Computed values

formula; space group; case; theory; remark; result; measured
ordered Na0.25Li0.75NbO3; Im-3m; -; SevenNet-0 (machine-learned potential); -; volume 12.8 Å³ per atom; -
BiOF; R-3m; at 9 GPa; r2SCAN0; -; calculated band gap 5.06 eV; BiOF (P4/nmm) at ambient pressure: band gap 3.4 eV
Rb4TeSSe4; Cm; +2.4% biaxial strain in the (100) plane, other dimensions held; HSE; -; "mean distance to the nearest neighbour 2.820 Å; shortest distance from Te to its first shell of neighbours 2.541 Å; longest distance from Te to its first shell of neighbours 2.541 Å"; -
ZrMnPd6; P4/mmm; -; r²SCAN; -; formation energy -0.64 eV per atom; -
LaLu5Ru4Ni2; I4/mmm; -; PET-OMat-S (machine-learned potential); -; lowest optical phonon at the zone centre (negative if imaginary) 49.29 cm⁻¹; -
GeCN2; P63/mmc; -; r²SCAN; -; "density 3.474 g/cm³; mean distance to the nearest neighbour 1.522 Å; lattice constant a 3.566 Å; lattice constant c 9.778 Å; mean distance from the Ge site to its 6 nearest neighbours 2.389 Å"; -
ordered ZnGeSb1.5P0.5; C2; -; r2SCAN-L; doubtful: it includes the strain energy of another functional's geometry; formation energy -0.08 eV per atom; -
C5H4P2O3Se2; P-1; -; rVV10; doubtful: the cell isn't fully relaxed; volume 14.6 Å³ per atom; -